Crystal	Symmetry	Case	Functional	Remark	Resistivity ρ at 300 K [micro-ohm cm]
YCu3Ga2	Cmmm	-	DFT-PBEsol	-	12.6
RuPtAgAl3	Amm2	-	DFT-r2SCAN	-	39.5
HfZr4TaN6	P3m1	-	DFT-r2SCAN	-	41.1
CaIn3	Pm-3m	-	DFT-PBEsol	-	10.7
Nb2MoRu4Ir	P4/mmm, #123	-	DFT-PBEsol	-	22.7
Sc3BC3	P4/mmm, #123	-	DFT-PBEsol	-	28.0
CaHf2Ir2	I4/mmm, #139	same cell size and shape as CaNb2Ir2	DFT-r2SCAN	-	32.9
PtRu3	Pm-3m, #221	-	DFT-r2SCAN	-	9.2
Y4RuNi3	P4/mmm, #123	-	DFT-r2SCAN	-	10.8
Ca2Cu3	P-3m1, #164	-	DFT-PBEsol	-	8.5
LaRuGe	P4/nmm, #129	-	DFT-r2SCAN	-	71.6
ZnAg3	Pmmm, #47	-	DFT-PBEsol	-	3.8
ordered Ba2Sb0.5As0.5	P4/mmm, #123	-	DFT-r2SCAN	-	65.3
Sc3Ir2Ag	Cmmm	on the lattice of Sc3Ir2Cu	DFT-PBEsol	-	10.8
PdTeSe	P3m1	-	DFT-r2SCAN	-	26.4
NiNbP2	P63/mmc	on the lattice of NiMoP2	DFT-PBEsol	-	13.2
TaTiB4	P6/mmm	-	DFT-PBEsol	-	5.1
In3P2As	P-3m1, #164	+1% strain along the [0001] axis, no transverse cell relaxation	DFT-PBEsol	-	31.8
Ba4GeP	P4/mmm, #123	-	DFT-PBEsol	doubtful	97.5
CaRu2SiGe	I4mm, #107	same cell size and shape as CaCo2SiGe	DFT-PBEsol	-	20.4
Mg2TaIn	P4/mmm, #123	same cell size and shape as Mg2HfIn	DFT-PBEsol	-	15.6
GaSnO2	R-3m, #166	-	DFT-PBEsol	-	7.4
TiPdCu2	Pmmn, #59	same cell size and shape as TiPdAu2	DFT-PBEsol	-	47.8
MgSc2In	Pmmm, #47	-	DFT-r2SCAN	-	28.0
VIr7	Fm-3m	-	DFT-PBEsol	-	8.3
LaCaNiCu	Amm2, #38	-	DFT-r2SCAN	-	49.6
Hf3ZrV2N6	P-6m2	-	DFT-PBEsol	-	76.5
MgY2Rh	P4/mmm, #123	-	DFT-r2SCAN	-	23.3
TaNi2B2	I4/mmm	on the lattice of HfNi2B2	DFT-PBEsol	-	17.3
CoCuAl2	Pmc2_1, #26	-	DFT-r2SCAN	-	17.2
MgYAl4	P-3m1, #164	-	DFT-PBEsol	-	25.1
Mg2Pt3Zn3	Amm2, #38	-	DFT-r2SCAN	-	7.4